DFT results

Task: estimate the HISS result for a (0 1 0)-oriented surface of orthorhombic ScInN2 (Pmma) (8.1-Å-thick slab).
Answer: electron affinity 3.12 eV

Task: estimate the r2SCAN+SOC result for the (11-20) surface of ZnWN2 (P63/mmc) (4.3 Å film).
Answer: computed smallest direct gap 0.402 eV

Task: estimate the HSE06 result for monoclinic Co2PtNi8 (C2/m) (remark: doubtful: the cells may be in different spin or electronic states, so their differences needn't come from the stated change).
Answer: net magnetic moment 0.96 μB per atom

Task: estimate the r2SCAN+rVV10 result for the point defect Va_In× in orthorhombic In2GaAl3Sb6 (Pmm2) (48-atom supercell).
Answer: computed widest gap near the Fermi level 0.718 eV and computed gap between filled and empty levels 0.000 eV

Q: What does r2SCAN give for orthorhombic HfTi2SiO8 (Imm2)?
A: The formation energy is -3.23 eV per atom.

Q: What does HSE06 give for a neutral Mg vacancy in BaCaMgZn (F-43m) (32-atom cell)?
A: The density of states within about 0.4 eV of the Fermi level is 0.759 states/eV per atom.

Q: What does r2SCAN+rVV10 give for the (100) surface of ZrNbN (P4/nmm) (8.2 Å film)?
A: The density of states within about 0.2 eV of the Fermi level is 0.656 states/eV per atom.

Task: estimate the LDA result for orthorhombic Mg3NiO4 (Cmmm) (remark: doubtful: it includes the strain energy of another functional's geometry).
Answer: formation energy -2.31 eV per atom

Q: What does PBEsol give for the (110) surface of Ag2HgGeSe2Te2 (Fmm2) (6.1 Å film) (remark: doubtful: the cells may differ in a second way, such as a distortion that only some of them made, so their differences needn't come from the stated change)?
A: The ionization potential is 5.33 eV.

Q: What does revM06 give for triclinic K2Sb2STe2Se (P1) (remark: doubtful: it includes the strain energy of another functional's geometry)?
A: The energy of mixing from K2Sb2SSe3 and K2Sb2STe3 in the P1 structure is 16.08 meV/atom.

Task: estimate the SCAN+rVV10 result for the point defect In_Sn (site 2 of 3) in trigonal Sn5Te7 (P-3m1) (1/15 substitution) (remark: doubtful: it includes the strain energy of another functional's geometry).
Answer: substitution energy -0.34 eV

Q: What does N12 give for the point defect Ga_Ge in rhombohedral K4Au7Ge2 (R-3m) (1/4 substitution)?
A: The density of states within about 0.4 eV of the Fermi level is 0.248 states/eV per atom.